{"compound": "α-cristobalite SiO2(101) with 4.9 single silanols per nm²", "system": "N atom (in C4H12N, which has no bond to the surface; bonded to 2 H and 2 C; donating 2 H bonds to O) of reacted HNEt2 (turned into C4H12N (with H from the slab, with no bond to the surface)), coverage 0.61 per nm²", "method": "r²SCAN ΔSCF on r²SCAN+rVV10 geometries", "remark": "its lab check passed, but had no case like this; other products may be lower", "N 1s core-level binding energy (CLBE, from the surface's pre-adsorption vacuum level, aligned to one measured peak) [eV]": 406.73}
{"compound": "β-Si3N4 (0001) facet functionalized with NH2 at 6.0/nm² and NH at 6.0/nm²", "system": "surface N atom (bonded to 2 Si, and to Al of the adsorbate; 1.4 Å below the adsorbate-free surface's top heavy atom) beside the adsorbed product of the step N-AlMe2* + NH3 → N-AlMe(NH2)* + CH4 (earlier: AlMe3 monomer binds at N-H and loses Me as CH4), adsorbate coverage of 0.67 per nm²", "method": "PBEsol ΔSCF on r²SCAN+rVV10 geometries", "remark": "its lab check passed, but had no case like this; the product may have lower forms", "N 1s core-level binding energy (CLBE, from the surface's pre-adsorption vacuum level, aligned to one measured peak) [eV]": 400.10, "N 1s BE shift from the substrate signal [eV]": -0.45}